Calculated properties

bare (0001) surface of α-Al$_2$O$_3$, surface Al atom (bonded to 3 O, and to N of the adsorbate; 0.6 Å above the adsorbate-free surface's top heavy atom) beside the adsorbed product of the step NH3 → NH2* + H* (NH3 dissociates at a bond to H), coverage 0.73 × 10¹⁴ cm⁻² by r2SCAN on r2SCAN+rVV10 geometries (remark: the product may have lower forms) => Bader charge of Al (ground state) 2.47 e, Bader charge of Al (with the core hole, counting its charge) 2.94 e
wurtzite aluminium nitride [P6$_3$mc], sulfur substitutional on nitrogen complexed with a sulfur substitutional on nitrogen, charge 0, atom: Al with 2 N at 1.86 to 1.87 Å, 2 S at 2.22 to 2.42 Å and 2 Al at 2.45 to 2.63 Å, 2.2 Å from the defect by r2SCAN => Bader charge of Al (ground state) 1.21 e, change in the Bader charge of Al (from the perfect crystal) -1.19 e
Si(100)-(2×1), with one Cl on each dimer atom, Al atom (in AlCl2; bonded to 2 Cl, and to Cl of the surface) of reacted AlMeCl2 (split into AlCl3 (with Cl from the slab, with no bond to the surface) and CH3 (on Si)), coverage 0.85 per nm² by r2SCAN on r2SCAN+rVV10 geometries (remark: other products may be lower) => Bader charge of Al (ground state) 2.36 e, Bader charge of Al (with the core hole, counting its charge) 2.45 e, adsorbate's gain of Bader electrons with the core hole (which overstates the charge transfer) 0.38
bare Al(111), surface Al atom (bonded to 8 Al, and to C of the adsorbate; level with the adsorbate-free surface's top heavy atom; one of 2 alike) beside the adsorbed product of the step Co(C5H5)(CO)* → Co(C5H5)* + CO* (earlier: CoCp(CO)2 dissociates at its bond to CO), coverage 0.91 per nm² by r2SCAN on r2SCAN+rVV10 geometries (remark: the product may have lower forms) => Bader charge of Al (ground state) 0.55 e, Bader charge of Al (with the core hole, counting its charge) -0.91 e, range of the initial-state Al 2p3/2 shifts over the like atoms (highest less lowest) 0.31 eV